* Fe7MnB8 (space group Cm): DFT (r2SCAN) N(E) within ~0.4 eV of E_F 0.568 states/eV per atom, spin polarization near the Fermi level -30.99 %, maximum spin magnetic moment on a single atom 2.158 Bohr magnetons
* In3ZrHf3 (space group P6_3/m): optB88-vdW N(E) within ~0.4 eV of E_F 0.735 states/eV per atom
* Sc2SbTe (space group P4/mmm): DFT-PBEsol N(E) within ~0.2 eV of E_F 0.482 states/eV per atom, average band velocity magnitude at E_F 5.483 10⁵ m/s, G_H 39.86 GPa, Young's modulus (Voigt–Reuss–Hill average) 101.0 GPa, elastic stiffness c11 120.7 GPa, elastic stiffness c12 75.53 GPa
* Bi3La, film, in (100) orientation,, t_film ≈ 9 Å, surface ∥ parent {110}_tet, Pb replacing the outermost Bi: DFT-PBEsol electron work function 3.53 eV
* NbCuK2Se4(010) surface (space group Fddd), 16.7-Å-thick slab: DFT (r2SCAN) electron affinity (EA) 3.53 eV
* CaY2Se4 (space group Imma), (110) surface, 11.6 Å film: MS1 (remark: doubtful: it includes the strain energy of another functional's geometry) γ_surf 0.37 J m-2
* Hf2TiWCrN5 (space group Imm2): DFT-PBEsol N(E) within ~0.4 eV of E_F 0.403 states/eV per atom, spin polarization near the Fermi level -7.19 %, maximum spin magnetic moment on a single atom 2.029 Bohr magnetons
* TlK2Br3(010) surface (space group Immm), 9.8-Å-thick slab: SCAN+rVV10 ionization potential (IP) 5.93 eV
* Ni5Pt4 (space group C2/m): SevenNet-l3i5 (machine-learned potential) K_0 222 GPa
* AlZnCuBa (space group R3m), neutral Zn-on-Cu antisite, 32-atom simulation cell: optB88-vdW N(E) within ~0.4 eV of E_F 0.570 states/eV per atom
* SnMn3(10-10) surface (space group P6_3/mmc), 4.6-Å-thick slab: PBEsol+SOC (remark: doubtful) N(E) within ~0.2 eV of E_F 0.822 states/eV per atom, maximum spin magnetic moment on a single atom 2.794 Bohr magnetons, highest atom-resolved orbital moment m_L in absolute value 0.023 Bohr magnetons
* Cr6ZrGe6 (space group P6/mmm): DFT (r2SCAN) length of lattice vector a 5.016 Å, c lattice constant 8.235 Å, calculated density 7.765 g/cm³, ⟨d_NN⟩ 2.545 Å, min. internuclear distance 2.508 Å
* AgSr2 (space group C2/m): DFT (r2SCAN) E_f -0.20 eV atom⁻¹
* CuMg3CaSe5 (space group Imm2): PET-MAD-S 1.6 (machine-learned potential) E_f -1.28 eV atom⁻¹
* Bi2MgBa(100) surface (space group P4/nmm), 7.0-Å-thick slab: DFT (r2SCAN) electron work function 3.88 eV
* Fe2PtNi (space group R-3m), (11-20) surface, 7.8 Å film: HSE12s (remark: doubtful: it includes the strain energy of another functional's geometry) γ_surf 1.32 J m-2
* In3Sr2(100) surface (space group Fdd2), 5.6-Å-thick slab: hybrid DFT (HSE06) N(E) within ~0.2 eV of E_F 0.632 states/eV per atom
* GeO, As substituting for O in a sheet, 6.25% As: hybrid DFT (HSE06) calculated largest spacing between adjacent energy levels near the Fermi level 2.439 eV, calculated occupied-unoccupied gap 0.000 eV
* Zn6Rh3Ta2Hf (space group Cmm2): DFT (r2SCAN) E_f -0.33 eV atom⁻¹
* SnZnYb(10-10) surface (space group P6_3mc), 15.9-Å-thick slab: SOGGA electron work function 4.33 eV
* Pd2AuZn6 (space group P-62m): DFT (r2SCAN) N(E) within ~0.4 eV of E_F 0.309 states/eV per atom
* MoW2Nb2Ta (space group Amm2), neutral Nb monovacancy (14-fold site), pure-element reservoirs, 24-atom supercell: TM (remark: doubtful: it includes the strain energy of another functional's geometry) energy of formation 3.86 eV
* Pb3InZr5 (space group P6_3/mcm), Cd atom occupying an In lattice site, substituted fraction x = 1/4: hybrid DFT (HSE06) energy of substitution 0.48 eV
* alpha-calcium fluoride(311) surface, 9.8-Å-thick slab: hybrid DFT (HSE06) electron affinity (EA) 1.21 eV